Computed values

HSE06 predicts that Ga(Ge) (next to 3 Hf and 6 Rh) in HfRhGe in P31m (1 in every 9 substituted) has a density of states within about 0.4 eV of the Fermi level of 0.391 states/eV per atom.
HSE06 predicts that MoPtPdNi in P4mm has a density of states within about 0.4 eV of the Fermi level of 0.539 states/eV per atom.